Computed values

With LAK on r²SCAN geometries, we obtain for a Ga atom (bonded to 4 O; 2.96 Å from the defect) at an O vacancy (charge +2; the missing O was bonded to 2 In, 1 Ga and 1 Zn; nearest metals Zn at 2.2 Å, In at 2.5 Å, In at 2.6 Å, Ga at 3.0 Å and Ga at 3.3 Å) in a-InGaZnO₄ (low density, 5.53 g/cc) (remark: such values missed their lab check; a learned potential made the glass; includes a lasting rearrangement of the glass; the sign means little, as η is near 1) a ⁷¹Ga quadrupole coupling C_Q (eQV_zz/h) of 12.7 MHz.